{"formula": "hexagonal vanadium disilicide", "measured": "formation enthalpy = -0.434 eV/atom (298 K)", "xc": "rSCAN", "formation energy [eV/atom]": -0.45}
{"formula": "Fe3WSb4", "sg": "P2/m, #10", "xc": "SCAN", "remark": "doubtful: it includes the strain energy of another functional's geometry", "formation energy [eV/atom]": 0.25}
{"formula": "CrBO3", "sg": "R-3c", "xc": "GGA-PBEsol", "formation energy [eV/atom]": -2.23}
{"formula": "Nb2Ru3Co3", "sg": "P-4m2, #115", "xc": "RPBE", "remark": "doubtful: it includes the strain energy of another functional's geometry", "formation energy [eV/atom]": -0.09}
{"formula": "Ti2RhGa", "sg": "Pmmm, #47", "xc": "GGA-PBE", "remark": "doubtful: it includes the strain energy of another functional's geometry", "formation energy [eV/atom]": -0.56}
{"formula": "PdCo2", "sg": "P63/mmc, #194", "xc": "GGA-PBE", "formation energy [eV/atom]": 0.20}
{"formula": "PbSiGeC", "sg": "R3m, #160", "xc": "GGA-PBE", "formation energy [eV/atom]": 0.58}
{"formula": "PtCu2Al3", "sg": "Fmm2, #42", "xc": "optB88-vdW", "remark": "doubtful: it includes the strain energy of another functional's geometry", "formation energy [eV/atom]": -0.30}
{"formula": "Ti3Mo3C5", "sg": "Cm", "xc": "rSCAN", "remark": "doubtful: it includes the strain energy of another functional's geometry", "formation energy [eV/atom]": -0.66}
{"formula": "SnGe3Te4", "sg": "Pm", "xc": "rev-vdW-DF2", "formation energy [eV/atom]": -0.11}
{"formula": "ScInSi2O7", "sg": "C2/c", "xc": "SevenNet-0 (machine-learned potential)", "formation energy [eV/atom]": -2.75}
{"formula": "Cu2SeCl2", "sg": "Pmmm", "xc": "LDA", "formation energy [eV/atom]": -0.29}